DFT results

Compound & Symmetry & Case & Functional & Remark & Result \\
\hline
W_6 on clean hexagonal La$_2$O$_3$(0001) & - & no reaction with the surface & rev-vdW-DF2 & the same calculation in r2SCAN+rVV10 missed its lab check; rests on an intact structure that is metastable against reacting with the surface; the program warned about an electronic state; the flat form isn't level & energy of the heaped or upright form less the flat-lying form -0.71 eV \\
O at an interstitial site near the interface between the MoS$_2$ monolayer and its amorphous HfO$_2$ overlayer & - & 0.4 Å into the monolayer MoS2 from interface 1, bonded to 3 Hf at charge +1, bonded to 3 Hf at charge -2, Fermi level at the VBM of monolayer MoS2, against O2 molecules & HISS & one site in one model; includes a wider rearrangement of the stack; the defect moves or rebonds away from this site; not converged with the cell's size; not checked against measurements & formation energy (charge 0) -0.64 eV \\
wurtzite GaN & P63mc & B on Ga's site next to interstitial N, charge +2, Cs symmetry, local vibrational mode: the 9th highest of 11, in a phonon gap & r²SCAN & - & share of the mode's kinetic energy (on the defect's N) 0.26; share of the mode's kinetic energy (on an N 1.47 Å from the defect's B) 0.19; share of the mode's kinetic energy (on an N 1.46 Å from the defect's B) 0.13; share of the mode's kinetic energy (on an N 1.40 Å from the defect's N, the higher in share of 2 such) 0.10; share of the mode's kinetic energy (on an N 1.40 Å from the defect's N, the lower in share of 2 such) 0.10; share of the mode's kinetic energy (on the defect's B) 0.08 \\
amorphous Ga2O3 & - & O atom (neighbours Ga at 1.76 Å (which has 4 O), Ga at 1.78 Å (4 O)), defect-free, quenched sample 5, 1 eV broadening, energy scale calibrated to ZnO's measured peak & r2SCAN with half a core hole & such values missed their lab check; a learned potential made the glass & onset of the O K-edge absorption (where the cross-section reaches 0.25 Mb) 532.03 eV; centroid of the O K-edge absorption (over 528 to 548 eV) 538.85 eV; peak energy of the O K-edge absorption (1st of 2 peaks) 535.6 eV; peak energy of the O K-edge absorption (2nd of 2 peaks) 541.6 eV \\
amorphous HfO2 on amorphous InGaZnO4 & - & O vacancy with added 2 H (charge +2; 5.1 Å into the amorphous InGaZnO4 from the interface; nearest its centre are H at 1.3 Å, H at 1.4 Å and O at 1.8 Å) in a stack & PBEsol on HSE06 geometries & atoms' shifts narrowly missed their lab check; one small model of the interface; includes a wider rearrangement of the stack; the passivant doesn't stay bonded at the defect & initial-state O 1s binding-energy shift caused by the defect (one atom 4.1 Å from the defect's centre, the higher in value of 2 sorts there) 1.10 eV \\
O vacancy near the interface of a-Al$_2$O$_3$ on In$_2$O$_3$(001) in the bixbyite (Ia-3) structure & - & 7.2 Å into the bixbyite In2O3 from interface 2, at a site bonded to 4 In, Fermi level at the VBM of bixbyite In2O3, against O2 molecules & HSE06 & one site in one model; not checked against measurements & formation energy (charge +2) -1.58 eV; formation energy (charge +1) 1.19 eV; formation energy (charge 0) 3.97 eV \\
amorphous In-Ga-Zn oxide (In:Ga:Zn = 3:2:1) & - & O atom (bonded to 1 In, 1 Ga and 2 Zn; 2.92 Å from the defect) at interstitial H (charge -1; as H on metal; nearest metals Zn at 1.7 Å, Zn at 1.8 Å, Ga at 3.1 Å, Zn at 3.1 Å and Ga at 3.2 Å) & r²SCAN & such values missed their lab check; a learned potential made the glass; usually not the lowest form at this charge & quadrupole coupling C_Q of ¹⁷O 1.64 MHz; field-gradient asymmetry η 0.60 \\
α-cristobalite SiO2(101) with 4.9 single silanols per nm² & - & reaction O-H* + SiMe2Cl2 → O-SiMe2Cl* + HCl (first ligand exchange), 1.63 nm² cell & RPBE//r2SCAN+rVV10 & r2SCAN+rVV10 missed its lab check on barriers & activation barrier (from the adsorbed state) 1.12 eV; transition-state energy (relative to the separated reactants) 1.26 eV; reverse barrier (from the adsorbed products) 0.98 eV; overall barrier (largest rise from any state to a later one, desorption included) 1.26 eV \\
a-Ga-Zn-O (cation ratio Ga:Zn = 5:1) & - & O atom (neighbours Ga at 1.80 Å (which has 4 O), Ga at 1.83 Å (4 O); 2.47 Å from the defect) at interstitial H (charge -1; as H on metal; nearest metals Ga at 1.6 Å, Ga at 1.6 Å, Ga at 2.9 Å, Ga at 3.0 Å and Ga at 3.3 Å) & r²SCAN & such values missed their lab check; a learned potential made the glass; usually not the lowest form at this charge; the sign means little, as η is near 1 & quadrupole coupling C_Q of ¹⁷O 4.96 MHz; field-gradient asymmetry η 1 \\
AlN, layered hexagonal, buckling suppressed by constraint, cation-site dopants Be (12.5%) and Hf (12.5%) & - & zero pressure, one Al$_{36}$Be$_6$Hf$_6$N$_{48}$ SQS & PBEsol & the same calculation in HSE06 missed its lab check & calculated band gap (counting any defect levels) 1.47 eV \\
(01-12) facet of InF$_3$ & - & reaction In(dmae)* + 2 F* → In vacancy + InF2(dmae)(g) (dmae = 2-dimethylaminoethoxide) at a top In atom (originally bonded to 6 F), 1.17 nm² slab cell & HSE06-D3(BJ)//r2SCAN+rVV10 & not checked against measurements & desorption energy of the etch product 4.80 eV \\
MgO (magnesium monoxide) & - & H-Al pair (H$_{i}$–Al$_{Mg}$), charge +1, spin 1/2, about Cs symmetry, nucleus: Mg with 1 H at 1.87 Å and 6 O at 2.07 to 2.20 Å, 1.87 Å from the atom with the most spin, mean of 2 alike & DD-PBE0 on HSE06 geometries & this charge is never the stable one & quadrupole coupling eQVzz/h of ²⁵Mg -1.65 MHz; net spin on the atom (in its Voronoi cell) -0.001 electrons \\
α-Al$_{2}$O$_{3}$ & - & Bi replacing Al, charge -1, spin 1/2, about C3 symmetry, nucleus: O with 3 Al at 1.80 to 1.91 Å, 2.6 Å from the atom with the most spin, mean of 3 alike & HSE06 & - & net p spin on the atom (in its PAW sphere) 0.032 electrons \\
Ti$_5$Si$_3$ (pentatitanium trisilicide) & P6$_3$/mcm & Hf diffusion by exchange with a vacancy, substitutional on the Ti site, paired with V_Ti & r²SCAN & a structure wasn't relaxed in its final electronic state & magnetic moment of Hf (at the transition state) 0.29 μB; relaxation volume (at the transition state) 5.6 Å³; shortest Hf-Si distance (at the transition state) 2.62 Å; shortest Hf-Ti distance (at the transition state) 2.73 Å \\
clean rutile SnO$_2$(110) slab & - & ordered monolayer of the phosphonic acid C12H11O3P (R-PO(OH)2 → RPO3H* + H*, R = biphenyl-4-yl, H* on a surface anion), molecules packed at 3.11 per nm², 2 to a cell & rev-vdW-DF2 & this kind of calculation missed its lab check; sensitive to the slab's thickness; such tilts were far too large; a proton has passed between the heads, so the equation gives their average form & mean tilt of the tails from the surface normal 43 degrees \\
ordered Ga$_{0.125}$Al$_{0.875}$N & Cm & Gd substitutional on Ga (Gd$_{Ga}$), alloy with ordered site occupancies & DD-RSH-CAM & - & emission width at 300 K (electron capture at charge +1) 0.61 eV \\
a shorted capacitor of polar (Pca21) HfO2 (001) between Ti(0001) electrodes & - & 8 cation planes thick, hcp Ti strained to fit the film, abrupt single-domain model, polarization counted from cubic fluorite & PBEsol with a finer k-mesh on r2SCAN+rVV10 geometries & the same calculation in r2SCAN+rVV10 missed its lab check; includes any change in the interface's bonding & change in the electron barrier on polarization switching (pointing away from the electrode minus toward it) 0.23 eV \\
atomic Br adsorbate on Si-terminated Mo$_3$Si(110) with a preadsorbed Si density of 17.7 per nm² & - & slab cell with a surface area of 1.35 nm² & rev-vdW-DF2 & the search may have missed a lower arrangement of the layer & shortest bond from adsorbate Br to surface Si 2.29 Å \\
o-hafnium dioxide & Pca2$_1$ & Si-Sc pair (Si$_{Hf}$–Sc$_{Hf}$), charge 0, spin 1/2, about C1 symmetry, nucleus: Hf with 7 O at 2.03 to 2.29 Å, 4.77 Å from the atom with the most spin & r2SCAN on HSE06 geometries & a lower, rearranged state exists; the electron may be partly the host's own & net spin on the atom (in its Voronoi cell) 0.000 electrons \\
initially bare Si(111), with adatoms and rest atoms (2×2), after adsorbing 5.2 F per nm² & - & 1.53 nm² cell & r2SCAN+rVV10 & a rebuilt layer, which a real surface needn't reach & number of broken back bonds in the cell 3 \\
2H-WSe2 (P63/mmc) with Cl on 1.56% of the Se sites (5.0×10²⁰ cm⁻³) & - & bulk layered crystal, periodic array of neutral dopants, at the undoped r2SCAN+rVV10 lattice, no spin-orbit coupling & LAK on r2SCAN+rVV10 geometries & the same calculation in HSE06 missed its lab check & optical effective mass along c (undoped host with as many electrons in rigid bands) 0.521 m_e; optical effective mass perpendicular to c (undoped host with as many electrons in rigid bands) 0.577 m_e \\
intermediate in aqueous HO$_2$⁻ oxidation of the Si-Ge bond in the Si(GeH$_3$)(OH)$_2$-GeH$_3$ SiGe cluster model & - & 1 further explicit water, etchant at 1 mol/L, multistep oxidation; at this point: adduct & ωB97M-V/SMD//B3LYP-D4 & - & Si-Ge Wiberg bond order (bond to the leaving group) 0.79; intrinsic atomic orbital charge on the central Si 1.30 e; intrinsic atomic orbital charge on the leaving Ge 0.09 e \\
borosilicate glass with an atomic ratio B:Si = 4:15 (modeled as Si$_{30}$B$_8$O$_{72}$) & - & reaction B-O + H2 → B-H + H-O of one molecule with one B-O bond, for cleavage of an individual 1.37 Å B–O bond chosen for a low-lying transition state, target B bearing 3 O, departing O shared by 1 B and 1 Si, bridging angle 124° & PBE0-D3(BJ) on r2SCAN+rVV10 geometries & barely checked against measurements; the glass is a bond-switching model; probably about 0.2 eV too low, to judge by coupled cluster on molecules & transition-state energy (relative to the free gas and the empty glass) 1.74 eV; activation barrier (from the molecule's lowest state beside the bond) 1.82 eV \\
W (wolfram) & Im-3m & randomly distributed substitutional Cl on W sites, c = 3.0/100 per lattice site & PBEsol & - & typical distance from Cl to the nearest Cl 5.28 Å; typical distance from Cl to the nearest W 2.46 Å; typical distance from W to the nearest W 2.70 Å \\
2-atom Sn cluster on the bare, p(2×2)-reconstructed Ge(100) surface with buckled dimers & - & most favorable adsorption geometry found, cluster unreacted with the surface & PBEsol & the same calculation in r2SCAN+rVV10 missed its lab check; the program warned about an electronic state & binding energy per atom against free atoms (positive if bound) 3.66 eV \\
amorphous Mo$_2$C with one added B atom & - & relaxed from the largest voids, site-averaged & PBEsol on r2SCAN geometries & not checked against measurements; a learned potential made the glass & solution energy (against bulk B) -0.24 eV \\
the reaction Rh(CH2CHCHCH2)(Cp)* → Rh(CH2CHCHCH)(Cp)* + H* on Rh(111) precovered with 10.2 O per nm² & - & 1.57 nm² cell & harmonic transition-state theory on rev-vdW-DF2 & this method missed its lab check on clean surfaces' barriers; an adsorbate's ring lies on the surface, and has nearly left its metal; may be too fast, as any rise to the separated fragments isn't counted & log10 of the forward rate constant in s⁻¹ (200 °C) 0.4; log10 of the forward rate constant in s⁻¹ (300 °C) 2.9; log10 of the forward rate constant in s⁻¹ (400 °C) 4.7 \\
OsSi (osmium monosilicide) & Pm-3m & freestanding 0.81-nm-diameter nanowire oriented along the [100] direction, 12 atoms/cell, cell formula Os$_6$Si$_6$ & RPBE on rescaled r2SCAN geometries & not checked against measurements & excess energy over the bulk crystal (0 K) 0.853 eV/atom; excess energy per nominal surface area (0 K) 2.14 J/m² \\
clean Ir(111) & - & ordered monolayer of the thiol C11H22S (R-SH → RS* + ½ H2, R = undec-10-enyl) & rev-vdW-DF2 & not checked against measurements; a thicker slab probably binds a little more strongly; a small difference, which magnifies errors & reaction energy per added molecule (on going from 3.93 to 4.49 per nm², negative if favourable) -2.3 eV; reaction energy per added molecule (on going from 4.49 to 5.24 per nm², negative if favourable) -1.2 eV \\
first transition state for cleavage of the Si–O bond in the SiO$_2$ cluster model Si(OSiH$_3$)F$_2$-OSiH$_3$ by OH⁻ in aqueous solution & - & no further explicit waters, etchant at 1 mol/L, associative path; at this point: Si-O forms & B3LYP-D4/C-PCM & - & Si-O distance (bond to the leaving group) 1.601 Å; magnitude of the imaginary frequency 140 cm-1; Si-O distance (forming bond) 2.869 Å; angle between the forming bond and the bond to the leaving group 75 degrees \\
H interstitial in amorphous In-Ga-Sn-O (In:Ga:Sn = 1:1:1) & - & q = -1, O–H group with O–Ga = 2.04 Å, O–In = 2.09, 2.64 Å, H···O = 1.45 Å to the next O & r²SCAN & a learned potential made the glass; this method's wavenumbers just missed their lab check & harmonic O-H stretch wavenumber 2796 cm-1; O-H bond length 1.008 Å; Bader charge of H 0.62 e \\
one H₂O added to a-Ga-Zn-O (Ga:Zn = 1:1), either as a molecule or as 2 OH & - & at a site beside a void where it rests at charge 0 as two hydroxyls, with O bonded to Ga at 1.92 Å, Zn at 2.12 Å, and O bonded to Zn at 2.07 Å, Zn at 2.13 Å, Zn at 2.20 Å & HSE06 & a learned potential made the glass; not checked against measurements, and a related check on crystals missed; one site in one model; includes a lasting rearrangement of the glass & energy as two hydroxyls less that as the whole molecule -0.74 eV \\